Computed values

We ran GGA-PBEsol on GaAlSbAs (P3m1) (remark: doubtful: the cell and its end members may not have kept one structure) and found that its E_mix (ref. GaAlSb2 and GaAlAs2, both P3m1) is 15.37 meV/atom.